Formula; Case; Theory; Remark; Result
transition state 3 along the aqueous-phase Br2 oxidation pathway of the Al-N bond in cluster Al(OH)2(H2O)-NH2, representing AlN; "3 further explicit waters, etchant at 1 mol/L, multistep oxidation; at this point: Al-N breaks"; B3LYP-D4/C-PCM; a structure keeps a stray imaginary mode; "internuclear distance of the scissile Al–N bond to the leaving group 3.113 Å; magnitude of the imaginary frequency ν‡ 93 1/cm"
earliest transition state on the aqueous H2O2 oxidation path of the Al-N bond of the AlN cluster AlCl2(H2O)-NH2; "3 further explicit waters, etchant at 1 mol/L, multistep oxidation; at this point: Al-O forms and H transfer"; B3LYP-D4/C-PCM; -; "internuclear distance of the scissile Al–N bond to the leaving group 1.994 Å; magnitude of the imaginary frequency ν‡ 1058 1/cm; interatomic distance r(Al-O) for the developing bond 2.235 Å; angle between the incoming and leaving groups at the reaction center 91 degrees"